DFT results

Within r2SCAN meta-GGA, Rb2K2Zn2SiGe in Amm2 is found to have an electron effective mass m* of 0.92 m_0.
A two-dimensional (2D) nanosheet of AlSiTe in R$\bar{3}$m (1 layer) was studied in HISS+SOC, where its electron effective mass m* equals 0.51 m_0.